| Formula | Symmetry | Case | Method | Separation of the tantalum–nitrogen neighbours most extended by the load at 0% applied tensile strain [angstrom] | Separation of the tantalum–nitrogen neighbours most extended by the load at 1% applied tensile strain [angstrom] | Separation of the tantalum–nitrogen neighbours most extended by the load at 2.5% applied tensile strain [angstrom] | Separation of the tantalum–nitrogen neighbours most extended by the load at 5% applied tensile strain [angstrom] | Separation of the tantalum–nitrogen neighbours most extended by the load at 7.5% applied tensile strain [angstrom] | Separation of the tantalum–nitrogen neighbours most extended by the load at 10% applied tensile strain [angstrom] |
|---|---|---|---|---|---|---|---|---|---|
| tantalum mononitride | #187 | WC-type crystal, [10$\bar{1}$0] tensile test, cell otherwise free to relax | DFT-r2SCAN | 2.226 | 2.236 | 2.254 | 2.284 | 2.318 | 2.356 |